Calculated properties

Mo (molybdenum), v(Mo)-mediated Ru(Mo) diffusion, path: the lowest for long-range travel by DFT-PBEsol (remark: a rival form or path lies close; this method missed its lab check) → Em(ΔV/V0 = -1.5%, hydrostatic strain) 1.183 eV, Em(ΔV/V0 = +1.5%, hydrostatic strain) 1.195 eV, migration energy at -2% biaxial strain in the (110) plane for the most favorable orientation 1.100 eV, migration energy at +2% biaxial strain in the (110) plane for the most favorable orientation 1.065 eV, migration energy at -1% strain under uniaxial stress along [100], most favorable orientation 1.173 eV, migration energy at +1% strain under uniaxial stress along [100], most favorable orientation 1.171 eV
4H-SiC (P63mc), Ru migration by the interstitial mechanism, path: the lowest for long-range travel within one plane, charge 0 by DFT (r2SCAN) (remark: a rival form or path lies close; not checked against measurements) → Em(ΔV/V0 = -1.5%, hydrostatic strain) 1.694 eV, Em(ΔV/V0 = +1.5%, hydrostatic strain) 1.519 eV, migration barrier Em (ε_biaxial = +2%, (001) plane) 1.031 eV, migration energy at -1% strain under uniaxial stress along [100], most favorable orientation 1.566 eV, migration energy at +1% strain under uniaxial stress along [100], most favorable orientation 1.409 eV
ZnO (zinc oxide), diffusion of interstitial Be, path: the lowest for long-range travel within one plane, charge +2 by DFT (r2SCAN) (remark: not checked against measurements) → Em(ΔV/V0 = -1.5%, hydrostatic strain) 0.693 eV, Em(ΔV/V0 = +1.5%, hydrostatic strain) 0.771 eV, migration barrier Em (ε_biaxial = -2%, (001) plane) 0.768 eV, migration barrier Em (ε_biaxial = +2%, (001) plane) 0.725 eV, migration energy at -1% strain under uniaxial stress along [100], most favorable orientation 0.725 eV, migration energy at +1% strain under uniaxial stress along [100], most favorable orientation 0.708 eV
monoclinic zirconia (P21/c), diffusion of interstitial Li, path: the lowest for long-range travel within one plane, charge +1 by DFT (r2SCAN) (remark: a rival form or path lies close; not checked against measurements) → Em(ΔV/V0 = -1.5%, hydrostatic strain) 1.131 eV, Em(ΔV/V0 = +1.5%, hydrostatic strain) 1.080 eV, migration barrier Em (ε_biaxial = +2%, (001) plane) 1.040 eV, activation energy for migration with uniaxial stress along [100] giving -1% strain 1.080 eV, activation energy for migration with uniaxial stress along [100] giving +1% strain 1.137 eV
Si2N2O (Cmc21), B migration by the interstitial mechanism, path: the lowest for long-range travel within one plane, charge -1 by DFT (r2SCAN) (remark: a rival form or path lies close; not checked against measurements) → Em(ΔV/V0 = -1.5%, hydrostatic strain) 3.356 eV, Em(ΔV/V0 = +1.5%, hydrostatic strain) 3.438 eV, migration barrier Em (ε_biaxial = -2%, (001) plane) 3.129 eV, migration barrier Em (ε_biaxial = +2%, (001) plane) 3.676 eV, activation energy for migration with uniaxial stress along [100] giving -1% strain 3.366 eV, activation energy for migration with uniaxial stress along [100] giving +1% strain 3.440 eV
polar orthorhombic hafnium oxide (Pca21), diffusion of interstitial Cr, path: the lowest for long-range travel along one line, charge +3 by DFT (r2SCAN) (remark: the supercell may bias an open shell's anisotropy; not checked against measurements) → Em(ΔV/V0 = -1.5%, hydrostatic strain) 3.259 eV, Em(ΔV/V0 = +1.5%, hydrostatic strain) 3.431 eV, migration barrier Em (ε_biaxial = -2%, (001) plane) 3.157 eV, migration barrier Em (ε_biaxial = +2%, (001) plane) 3.570 eV, activation energy for migration with uniaxial stress along [100] giving -1% strain 3.269 eV, activation energy for migration with uniaxial stress along [100] giving +1% strain 3.431 eV
AlN (aluminum nitride), diffusion of interstitial O, path: the lowest for long-range travel, charge 0 by DFT (r2SCAN) (remark: a rival form or path lies close; not checked against measurements) → Em(ΔV/V0 = -1.5%, hydrostatic strain) 1.782 eV, Em(ΔV/V0 = +1.5%, hydrostatic strain) 1.746 eV, migration barrier Em (ε_biaxial = -2%, (001) plane) 2.032 eV, migration energy at -1% strain under uniaxial stress along [100], most favorable orientation 1.797 eV, migration energy at +1% strain under uniaxial stress along [100], most favorable orientation 1.713 eV
β-silicon nitride, diffusion of interstitial In, path: the lowest for long-range travel along one line, charge +1 by DFT (r2SCAN) (remark: not checked against measurements) → Em(ΔV/V0 = -1.5%, hydrostatic strain) 0.047 eV, Em(ΔV/V0 = +1.5%, hydrostatic strain) 0.047 eV, migration barrier Em (ε_biaxial = -2%, (001) plane) 0.058 eV, migration barrier Em (ε_biaxial = +2%, (001) plane) 0.037 eV, activation energy for migration with uniaxial stress along [100] giving -1% strain 0.049 eV, activation energy for migration with uniaxial stress along [100] giving +1% strain 0.045 eV
anatase titanium dioxide (I41/amd), diffusion of interstitial B, path: the lowest for long-range travel, charge +3 by DFT (r2SCAN) (remark: not checked against measurements) → Em(ΔV/V0 = -1.5%, hydrostatic strain) 1.189 eV, Em(ΔV/V0 = +1.5%, hydrostatic strain) 1.116 eV, migration barrier Em (ε_biaxial = -2%, (001) plane) 1.259 eV, migration barrier Em (ε_biaxial = +2%, (001) plane) 0.974 eV, migration energy at -1% strain under uniaxial stress along [100], most favorable orientation 1.188 eV, migration energy at +1% strain under uniaxial stress along [100], most favorable orientation 1.133 eV
zinc-blende ZnS (F-43m), v(S)-mediated O(S) diffusion, path: the lowest for long-range travel, charge 0 by DFT (r2SCAN) (remark: a rival form or path lies close; not checked against measurements) → Em(ΔV/V0 = -1.5%, hydrostatic strain) 3.065 eV, Em(ΔV/V0 = +1.5%, hydrostatic strain) 2.472 eV, migration energy at -2% biaxial strain in the (001) plane for the most favorable orientation 3.001 eV, migration energy at +2% biaxial strain in the (001) plane for the most favorable orientation 2.385 eV, migration energy at -1% strain under uniaxial stress along [110], most favorable orientation 2.832 eV, migration energy at +1% strain under uniaxial stress along [110], most favorable orientation 2.669 eV
rutile germanium dioxide (P42/mnm), diffusion of interstitial Al, path: the lowest for long-range travel along one line, charge +3 by DFT (r2SCAN) (remark: not checked against measurements) → Em(ΔV/V0 = -1.5%, hydrostatic strain) 0.579 eV, Em(ΔV/V0 = +1.5%, hydrostatic strain) 0.496 eV, migration barrier Em (ε_biaxial = -2%, (001) plane) 0.604 eV, migration barrier Em (ε_biaxial = +2%, (001) plane) 0.476 eV, migration energy at -1% strain under uniaxial stress along [100], most favorable orientation 0.653 eV, migration energy at +1% strain under uniaxial stress along [100], most favorable orientation 0.633 eV
zinc-blende SiGe (F-43m), diffusion of interstitial Br, an ordered alloy, path: the lowest for long-range travel, charge +1 by DFT (r2SCAN) (remark: a rival form or path lies close; an unconfirmed saddle; not checked against measurements) → Em(ΔV/V0 = -1.5%, hydrostatic strain) 1.647 eV, Em(ΔV/V0 = +1.5%, hydrostatic strain) 1.588 eV, migration energy at -2% biaxial strain in the (001) plane for the most favorable orientation 1.477 eV, migration energy at +2% biaxial strain in the (001) plane for the most favorable orientation 1.478 eV, migration energy at -1% strain under uniaxial stress along [110], most favorable orientation 1.644 eV, migration energy at +1% strain under uniaxial stress along [110], most favorable orientation 1.648 eV